Computed values

Ba₅SrS₅O (space group Cm) | r2SCAN+D3(BJ)-ATM (remark: doubtful) | CBM effective mass 0.49 m0
ordered GaSe₀.₇₅S₀.₂₅ (space group Cm) | DFT (LDA) | CBM effective mass 0.13 m0